Simulation summary

Task: estimate the r²SCAN+rVV10 result for the band of the antisymmetric Hf-Cl stretch of Cl bonded to Hf (one mode per cell) at the reacting site before the step O-HfCl3* + H2Se → O-HfCl2(SeH)* + HCl (earlier: HfCl4 binds at O-H and loses Cl as HCl) on OH-terminated α-cristobalite SiO2(101) with 4.9 single Si-OH groups per nm² (1.6 nm² cell) (remark: such values missed their lab check in r2SCAN+rVV10; less sure, as it couples to atoms that were held).
Answer: harmonic normal-mode frequency 355 cm⁻¹ and harmonic vibrational frequency upon H-to-D isotopic substitution 353 cm⁻¹